Q: What does r2SCAN+rVV10 give for C20H16O2 [#2]?
A: The volume is 9 Å³/atom.